DFT results

Q: What does r2SCAN+U give for CrVF6 (R-3)?
A: The calculated Eg^dir is 1.86 eV.

Q: What does r2SCAN+U give for Tl2Co(H2P2O7)2·2H2O (P-1)?
A: The calculated Eg^dir is 3.98 eV and the calculated fundamental gap including spin–orbit effects is 3.96 eV.

Q: What does r2SCAN+rVV10 give for ZnSrBaP2 (Cmc21)?
A: The calculated Eg^dir is 1.10 eV.

Q: What does r2SCAN+U give for NbCo3Ba4O12 (P1)?
A: The calculated Eg^dir is 1.34 eV.